DFT results

V_O in amorphous In-La-O (In:La = 5:1 at. ratio), 12 sites able to capture electrons sampled, EF − E_CBM = 0 by HISS (remark: a learned potential made the glass; not checked against measurements) -> fraction of sites for which q = 0 is the stable charge state 58 %, fraction of sites for which q = +2 is the stable charge state 42 %
O-vacancy defect in a-In-Ga-Zn-O of metal composition In:Ga:Zn = 2:1:1 (atomic), 32 sites able to capture electrons sampled, EF − E_CBM = 0 by DD-PBE0 (remark: a learned potential made the glass; not checked against measurements) -> fraction of sites for which q = 0 is the stable charge state 53 %, fraction of sites for which q = +2 is the stable charge state 47 %